a-In–Ga–Zn–O with cation ratio In:Ga:Zn = 2:3:1, O atom (neighbours Ga at 1.80 Å (which has 4 O), Zn at 1.98 Å (4 O), In at 2.09 Å (5 O); 2.94 Å from the defect) at interstitial H (charge -1; as H on metal; nearest metals In at 2.0 Å, In at 2.0 Å, Ga at 2.6 Å, Zn at 3.2 Å and In at 3.3 Å) by LAK on r2SCAN geometries (remark: such values missed their lab check; a learned potential made the glass; usually not the lowest form at this charge) -> quadrupole coupling C_Q of ¹⁷O -4.82 MHz, field-gradient asymmetry η 0.71